Calculated properties

## InGaAl₂N₄ (Amm2, #38)
r²SCAN results
ΔEf: -0.9 eV atom⁻¹